Fe2CoRhN (P4/mmm), 1/1 SL
functional: SevenNet-0 (machine-learned potential)
bulk modulus: 170 GPa

rutile titanium dioxide (P4_2/mnm)
functional: RPBE
bulk modulus: 189 GPa
measured: bulk modulus 217.1 GPa (rutile, isotropic polycrystalline average)

TiMo2RuC2 (Imm2)
functional: PET-OMAD-S (machine-learned potential)
bulk modulus: 229 GPa

TaNb2C3 (Cm)
functional: MACE-MPA-0 (machine-learned potential)
bulk modulus: 320 GPa

AgPb (P4/mmm), 1 + 1 superlattice
functional: PET-OMat-S (machine-learned potential)
remark: doubtful
bulk modulus: 47 GPa

MgZnSi2S6 (P1), 1 + 1 superlattice
functional: PBEsol
bulk modulus: 32 GPa

La2AlGaO6 (P4/mmm), 1/1 SL
functional: MACE-MPA-0 (machine-learned potential)
bulk modulus: 196 GPa

Hf4CN3 (C2/m)
functional: PET-OMAD-S (machine-learned potential)
bulk modulus: 257 GPa

MnFeCoNi2 (Pc), 2/2 SL
functional: MEAM (force field)
bulk modulus: 181 GPa

SiGe (Pmma), 4/4 SL
functional: Tersoff (force field)
bulk modulus: 86 GPa

TaWMo2As2P2 (Pm), 1/1 SL
functional: SevenNet-l3i5 (machine-learned potential)
bulk modulus: 162 GPa

ZrNbCN (P4mm), 2/2 SL
functional: PBE
bulk modulus: 258 GPa

Cd4TeSSe2 (P3m1), 1/1 SL
functional: PBEsol
bulk modulus: 50 GPa

TiGaAl2Sb2As2 (P-4m2), 2/2 SL
functional: PET-OMat-S (machine-learned potential)
bulk modulus: 54 GPa

Zn3Cd3S2Se2Te2 (Pm), 1/1 SL
functional: PET-OMat-S (machine-learned potential)
bulk modulus: 48 GPa

La2MnCoGe2 (P-4m2)
functional: SevenNet-l3i5 (machine-learned potential)
bulk modulus: 64 GPa